Calculated properties

Task: estimate the HSE06 result for Co on Al's site in GaAlSb2 (space group P-4m2) (an ordered alloy).
Answer: d<sub>NN</sub>(Co–Sb) at q = 0 2.59 Å, Δr(Co) from the lattice site, q = 0 0.01 Å, d<sub>NN</sub>(Co–Sb) at q = -1 2.59 Å and Δr(Co) from the lattice site, q = -1 0.01 Å

Task: estimate the rev-vdW-DF2 result for an ordered monolayer of the carboxylic acid C13H10O2 (R-COOH → RCOO* + ½ H2, R = biphenyl-4-yl) on Pt(111) (clean surface) (4.28 molecules per nm², 2 per cell) (remark: this kind of calculation missed its lab check; such changes were mostly too negative).
Answer: change in work function after coating (Δφ) -2.34 eV

Q: What does DD-PBE0 give for a single water molecule incorporated molecularly or as two hydroxyl groups in amorphous InGaZnO<sub>4</sub> with a low density of 5.53 g cm⁻³ (at a site beside a void where it rests at charge 0 as two hydroxyls, with O bonded to Zn at 1.96 Å, Zn at 2.00 Å, Zn at 2.02 Å, and O bonded to Zn at 2.00 Å, In at 2.11 Å, Fermi level at the conduction band minimum, against water vapour) (remark: a learned potential made the glass; not checked against measurements, and a related check on crystals missed; without dispersion; one site in one model; includes a lasting rearrangement of the glass)?
A: The defect formation energy, q = 0 is -1.78 eV.

Q: What does rev-vdW-DF2 give for an ordered monolayer of the sulfonic acid C6H6O3S (R-SO3H → RSO3* + H*, R = phenyl, H* on a surface anion) on rutile GeO<sub>2</sub>, clean (110) surface (2.8 molecules per nm², 1 per cell) (remark: sensitive to the slab's thickness)?
A: The average number of bonds anchoring the adsorbate to the surface is 2 per molecule and the mean O_ads–Ge_surf bond length is 2.04 Å.